Simulation summary

crystal & symmetry & system & functional & remark & calculated minimum direct band gap [eV] & experiment \\
\hline
Sn2PtS4Se2 & C2/m, No. 12 & +0.5% (100) biaxial strain & r²SCAN50 & - & 4.001 & - \\
ScAlPAs & R3m, No. 160 & +1% (11-20) biaxial strain & MS-B86bl & - & 1.708 & - \\
Y3CuSnS7 & P6_3, No. 173 & ε_biax = +3% in the (0001) plane, all other strains zero & HSE06 & - & 2.648 & - \\
cadmium(II) selenide & R3m, No. 160 & - & SCAN+rVV10 & - & 0.956 & CdSe (wurtzite, P63mc): band gap = 1.73 eV \\
CsCd4As3 & P4/mmm, No. 123 & - & evGW0@r²SCAN & - & 0.661 & - \\
Al5AsSb4 & R3m, No. 160 & +0.75% shear deformation between [0001] and [11-20] & r2SCAN & - & 0.824 & - \\
TaRuAs & F-43m, No. 216 & ε_biax = +3% in the (111) plane, all other strains zero & B3PW91 & - & 1.463 & - \\
Sc2O2Se & P-3m1 & -3% uniaxial strain along [0001] & r2SCAN & - & 2.601 & - \\
MgNiTh2N4 & Pmm2 & +4.5% shear strain between [001] and [100] & HSE06 & doubtful & 0.900 & - \\
BaAl2Se2Te2 & Cccm, No. 66 & +2% axial strain in the [100] direction & HSE06 & - & 3.362 & - \\
RbCdAs & P4/nmm, No. 129 & keeping the KCdAs lattice & r²SCANh & - & 1.289 & - \\
In3GaAlP5 & Cm, No. 8 & at 4 GPa & HSE06 & - & 2.293 & - \\